First-principles data

According to r2SCAN, a cubic MoNb$_{2}$Ti(110) slab in Fm$\bar{3}$m (4.5 Å film) has a work function Φ of 4.36 eV.
According to N12, the (100) surface of BaGa3Al in I4mm (9.1 Å film) has a D(E) averaged from about 0.2 eV below to about 0.2 eV above E$_{F}$ of 0.545 states/eV per atom.
According to PBEsol, the neutral $\mathrm{Sn_{i}}$ defect in orthorhombic AgCuIn$_{2}$S$_{8}$Sn$_{2}$ in Imm2 (28-atom cell) has a calculated E$_{gap}$ (HOMO-LUMO) of 0.000 eV.
At the PBEsol+D3(BJ) level, monoclinic Ag$_{2}$Au$_{6}$Ga$_{2}$Sb in Cm shows a D(E) averaged from about 0.4 eV below to about 0.4 eV above E$_{F}$ of 0.301 states/eV per atom.
At the PBEsol level, a (11$\bar{2}$0) slab of HfN (about 8 Å thick) shows a work function Φ of 3.63 eV.
At the PBEsol level, the (100) surface of Ti2PdSi2 in P4/mbm (9.3 Å film) shows a surface energy of 2.32 J m⁻².
According to r2SCAN+D3(BJ), a tetragonal HfPd$_{2}$Pt(100) slab in I4/mmm (4.0 Å film) has a D(E) averaged from about 0.2 eV below to about 0.2 eV above E$_{F}$ of 0.391 states/eV per atom.
According to vdW-DF-cx, monoclinic CCr$_{2}$Sc$_{2}$Si$_{2}$ in C2/m has a calculated E$_{gap}$ of 0.00 eV.
At the optB88-vdW level, Zr7C2N5 in P-1 shows a D(E) averaged from about 0.4 eV below to about 0.4 eV above E$_{F}$ of 0.301 states/eV per atom.
According to PBEsol, a trigonal Cd$_{2}$Mg$_{2}$S$_{3}$Te(11$\bar{2}$0) slab in P3m1 (4.2 Å film) has a VBM depth below vacuum of 6.04 eV.
At the SG4 level, an orthorhombic CuSn$_{2}$(001) slab in Pnma (17.6 Å film) (remark: doubtful: it includes the strain energy of another functional's geometry) shows a surface energy of 0.58 J m⁻².
According to r2SCAN, an orthorhombic Cu$_{2}$GeSe$_{2}$Te(100) slab in Imm2 (8.1 Å film) has an average nearest-neighbor distance ⟨d$_{NN}$⟩ of 2.396 angstrom, a distance between the top and bottom atomic planes of the slab of 6.719 angstrom and a shortest interatomic distance of 2.325 angstrom.
According to SOGGA, tetragonal Al$_{5}$CuIr$_{4}$ in P4/mmm has a calculated E$_{gap}$ of 0.00 eV.
At the r2SCAN level, the $\mathrm{Cu_{Co}}$ defect in tetragonal Al$_{5}$CoTa in P4/mmm (1 in 4) shows a unit-cell parameter a of 4.056 angstrom, a unit-cell edge length c of 6.503 angstrom, a mean dopant-site bond length (CN = 8) of 2.451 angstrom and a relative change in volume per atom of 0.926 %.
According to r2SCAN, a tetragonal Ir$_{4}$ScY$_{3}$(110) slab in P4/mmm (4.6 Å film) (remark: doubtful) has a D(E) averaged from about 0.2 eV below to about 0.2 eV above E$_{F}$ of 0.470 states/eV per atom.
According to HSE06, a tetragonal AsCuPd$_{6}$(100) slab in I4/mmm (4.0 Å film) (remark: doubtful) has a D(E) averaged from about 0.2 eV below to about 0.2 eV above E$_{F}$ of 0.397 states/eV per atom.